Simulation summary

crystal  system  theory  shortest adsorbate–surface Cl–W distance (Cl of the adsorbate, W of the surface) [Å]  closest Hf···O contact, Hf of the molecule to O of an inhibitor [Å]  height of the precursor's Hf relative to the undisturbed layer's topmost non-H atom [Å]  adsorbate net charge from Bader analysis [e]
clean W(110)  HfCl4 adsorbed on a full inhibitor layer of butanoic acid (bound by nPrCOOH → C4H7O* + O* + ½ H2; 4.0 per nm²), 1.48 nm² periodic slab model  r2SCAN+rVV10  2.62  2.15  -2.3  -0.01